First-principles data

Ru8Ge2BP in I4mm, no. 107; revTPSS (remark: doubtful: it includes the strain energy of another functional's geometry); Ru4GeP–Ru4GeB mixing energy (P4mm endmembers as reference): 7.713 meV per atom